{"compound": "zirconium nitride Zr3N2", "space_group": "R-3m", "system": "under 4.5 GPa pressure", "method": "PET-MAD-S 1.6 (machine-learned potential)", "average volume per atom [Å³/atom]": 14.5}
{"compound": "NiGe", "space_group": "P213", "method": "HSE12s", "lowest zone-center optical phonon frequency (negative if imaginary) [cm-1]": 80.56}
{"compound": "As5 B6 N1", "space_group": "P31m", "method": "DFT-PBEsol", "mean electronic dielectric constant ε∞": 9.743, "lattice thermal conductivity (κxx + κyy + κzz)/3 at 300 K [W/m-K]": 125.0, "κL perpendicular to c at 300 K [W/m-K]": 126.5, "lattice thermal conductivity κL along c at 300 K [W/m-K]": 122.1, "average lattice thermal conductivity of the isotopically pure crystal at 300 K [W/m-K]": 126.8, "zero-frequency electronic refractive index (directional average)": 3.121}
{"compound": "Nb3Rh", "space_group": "Fm-3m", "method": "DFT-HSE06", "remark": "without LO-TO splitting", "top zone-centre optical mode [cm-1]": 236}